Simulation summary

r2SCAN meta-GGA predicts that HfO$_{2}$ (hafnium oxide) [#60] has a low-frequency dielectric constant of 22. In the lab, HfO2 (phase not stated) shows a static permittivity of 25 (bulk value). r2SCAN and r2SCAN+rVV10 predicts that Ag$_{2}$Ga$_{2}$Se$_{3}$Te [#5] has a low-frequency dielectric constant of 11. r2SCAN meta-GGA gives MgCuP [Pnma] a low-frequency dielectric constant of 22. r2SCAN+U and HSE06 predicts that HfO$_{6}$TaV [#102] has a low-frequency dielectric constant of 34. r2SCAN meta-GGA gives F$_{7}$LaTi [#14] a low-frequency dielectric constant of 10. r2SCAN and r2SCAN+rVV10 gives Rb$_{2}$Te (rubidium telluride) [#194] a low-frequency dielectric constant of 10. r2SCAN+U and HSE06 predicts that YCrO$_{4}$ (yttrium chromate(V)) [#98] has a low-frequency dielectric constant of 14. r2SCAN and r2SCAN+rVV10 gives NdSe$_{2}$Tl [#166] a low-frequency dielectric constant of 21.